- SnCl4 on Si(100)-(2×1) where every dimer carries one OH on one atom and one H on the other, the OH always on the same side of the row, coverage 0.85 per nm², reacted: split into SnCl3 (on Si) and Cl (on Si), 1 Sn-Cl bond opened: RPBE-D3//r2SCAN+rVV10 (remark: not checked against measurements; other products may be lower) reactive adsorption energy from the gas (negative if exothermic) -1.34 eV
- atomic F adsorbed on chlorinated α-Al2O3(0001), with 5.1 terminal Cl and 5.1 bridging OH per nm², coverage 0.73 per nm², reacted: on 1 Al, Cl came loose from the slab, and in the surface 1 Al-Cl bond opened: HSE06-D3//r2SCAN+rVV10 (remark: not checked against measurements; other products may be lower) reactive adsorption energy from the gas (negative if exothermic) -2.15 eV
- acetic acid adsorbed on amorphous SiO2 with 4.1 Si-CH3 per nm², coverage 0.69 per nm², reacted: C3H7O2 (with CH3 from the surface, on Si): RPBE-D3//r2SCAN+rVV10 (remark: not checked against measurements; one small patch, and a learned potential made the glass; other products may be lower) reactive adsorption energy from the gas (negative if exothermic) -0.72 eV
- atomic O adsorbed on aminated monoclinic HfO2(001), with 3.8 bridging NH2 and 3.8 bridging OH per nm², coverage 0.95 per nm², reacted: NOH2 (with NH2 from the surface, on Hf): rev-vdW-DF2//r2SCAN+rVV10 (remark: not checked against measurements; the surface is metastable, as it has a lower form; other products may be lower) reactive adsorption energy from the gas (negative if exothermic) -3.74 eV
- MoF6 adsorbate on a hydroxylated TiO2(001) anatase surface with a terminal OH coverage of 4.7 per nm², coverage 0.78 per nm², reacted: split into MoOF5 (with O from the surface, on Ti) and F (on Ti), 1 Mo-F bond opened: ωB97M-V//r2SCAN+rVV10 (remark: not checked against measurements; the real surface's reconstruction is left out; other products may be lower) reactive adsorption energy from the gas (negative if exothermic) -2.58 eV
- ZnEt2 adsorbed on bare TiN(111), ending in Ti, coverage 0.68 per nm², reacted: split into ZnC2H5 (on Ti), C2H2 (on Ti) and 3 × H (on Ti), 1 Zn-C and 3 C-H bonds opened: r2SCAN+rVV10 (remark: this method missed its lab check; the slab's magnetism is unchecked; the slab's magnetism is probably much exaggerated; other products may be lower) reactive adsorption energy from the gas (negative if exothermic) -6.47 eV
- SiMe3Cl adsorbed on Ru(0001), with a quarter layer of O in hcp hollows (2×2), coverage 0.99 per nm², reacted: split into SiC3H9 (on O) and Cl (on Ru), 1 Si-Cl bond opened: r2SCAN+rVV10 (remark: not checked against measurements; other products may be lower) reactive adsorption energy from the gas (negative if exothermic) -2.12 eV